crystal & theory & remark & result \\
\hline
F-43m SiC(110) on Ama2 Sr2SnS4(100) & r²SCAN+rVV10 & - & ideal work of separation 0.815 J m⁻²; shortest interfacial contact distance 2.19 Å; interface dipole 2.07 eV \\
Fm-3m Cu(111) on R-3m RbLaO2(0001) & r²SCAN+rVV10 & this method failed a lab check: work of separation & ideal work of separation 0.427 J m⁻² \\
Sr on top of CdTe(110) & r²SCAN & - & areal energy density of the interface -3.60 J m⁻² \\
film of tetragonal HgCdTe₂(100) [zincblende (110)] on cubic SiGe(110) & r²SCAN+rVV10 & - & ideal work of separation 1.23 J m⁻²; shortest interfacial contact distance 2.43 Å; interface dipole -0.496 eV \\